* monoclinic Ge₇PbSeTe₇ (space group No. 8): DFT-r2SCAN mean distance from the Pb site to its 6 nearest neighbours 3.219 Å
* SrPb5Te6 (space group C2/m): DFT-HSE06 mean distance from the Pb site to its 6 nearest neighbours 3.269 Å
* Sn3Pb3STe5 (space group Cm): DFT-PBEsol mean distance from the Pb site to its 6 nearest neighbours 3.163 Å
* PbGe3SSe3 (space group Cm): DFT-PBEsol mean distance from the Pb site to its 6 nearest neighbours 2.985 Å
* monoclinic Ba₂PbSrTe₄ (space group No. 10): DFT-r2SCAN mean distance from the Pb site to its 6 nearest neighbours 3.345 Å
* monoclinic O₆PbSnSr₂ (space group No. 12): DFT-r2SCAN mean distance from the Pb site to its 6 nearest neighbours 2.167 Å
* monoclinic O₈Pb₂Zr₃ (space group No. 12): DFT-r2SCAN mean distance from the Pb site to its 6 nearest neighbours 2.659 Å
* CaPbP2O8 (space group C2/c): DFT-PBEsol mean distance from the Pb site to its 6 nearest neighbours 2.176 Å
* monoclinic BaPb₂Se₄Sr (space group No. 10): DFT-r2SCAN mean distance from the Pb site to its 6 nearest neighbours 3.138 Å
* monoclinic O₅Pb₄Sr (space group No. 12): DFT-PBEsol mean distance from the Pb site to its 6 nearest neighbours 2.608 Å